At the PBEsol level, Al2N7Sc2Y3 (R-3m) shows a bulk modulus B_0 of 196 GPa.